| Crystal | Space group | Method | Formation energy per atom [eV atom⁻¹] | expt. |
|---|---|---|---|---|
| boron monoxide | No. 166 | r2SCAN+D4 | -1.87 | - |
| LiTbSe2 | No. 166 | r²SCAN | -1.96 | - |
| Zr7MoN8 | Fm-3m | r²SCAN | -1.73 | - |
| CNS2F5 | P-1 | r2SCAN+rVV10 | -1.07 | - |
| Ni3Pt7B | No. 156 | r²SCAN | -0.12 | - |
| Na4MgWN4 | No. 23 | HSE06 | -0.40 | - |
| Zr2Tl | P63/mmc | r²SCAN | -0.17 | - |
| Rb3Al11O18 | No. 12 | r2SCAN+rVV10 | -3.12 | - |
| K10NaLa9H2O18 | C2/m | r²SCAN | -2.57 | - |
| Ba2CaH6 | No. 64 | r²SCAN | -0.57 | - |
| BaSc21B24Sb6N6 | No. 189 | PBEsol | -1.09 | - |
| corundum-type V2O3 | R-3c | r²SCAN | -2.65 | formation enthalpy = -1228 kJ/mol (298 K) |